Simulation summary

| Compound | Space group | System | Method | Remark | Result |
|---|---|---|---|---|---|
| cubic Laves phase TiCr₂ | - | under +2.25% shear between [001] and [110] | r2SCAN | - | density of states within about 0.2 eV of the Fermi level 0.484 states/eV per atom; energy relative to the unstrained cell 1.842 meV/atom; shear stress 1.947 GPa |
| NbRuGe | #187 | - | r2SCAN | - | density of states within about 0.2 eV of the Fermi level 0.468 states/eV per atom; mean Fermi velocity 6.005 10⁵ m/s; Drude plasma energy (mean over directions) 5.557 eV; Drude plasma energy (in the basal plane) 4.795 eV; Drude plasma energy (along c) 6.830 eV; resistivity times mean free path, ρλ (mean over directions) 10.34 10⁻¹⁶ Ω m² |
| NaInSnF₆ | #149 | - | MS-B86bl | - | hole mass (harmonic mean over directions) 1.631 m_e |
| LiIrS2 | P-3m1 | - | HISS | without LO-TO splitting | top optical phonon 356 cm⁻¹ |
| Mg₂LuAg | #216 | - | SevenNet-l3i5 (machine-learned potential) | - | bulk modulus 52 GPa |
| NiLiZn₅ | #123 | - | MACE-MPA-0 (machine-learned potential) | without LO-TO splitting | top optical phonon 340 cm⁻¹ |
| Li₂Be₂PSb | #99 | keeping the Li₂Be₂PAs lattice | PBEsol | without LO-TO splitting | top optical phonon 596 cm⁻¹ |
| Li2SnGeS4 | Cm | - | SevenNet-l3i5 (machine-learned potential) | - | bulk modulus 24 GPa |
| ScSbSe | #139 | keeping the ScAsSe lattice | r2SCAN | doubtful: the k-mesh, or the interpolation on it, may be too coarse | density of states within about 0.2 eV of the Fermi level 0.085 states/eV per atom |
| Sc6NiRu2Ir3 | C2/m | +2% uniaxial strain along [010] | r2SCAN | without LO-TO splitting | top optical phonon 286 cm⁻¹ |
| LaHfIr₂ | #123 | - | PBEsol | - | elastic Debye temperature 213.5 K |
| BaCu₂Al | #194 | - | PBEsol | - | energy of formation -0.19 eV per atom |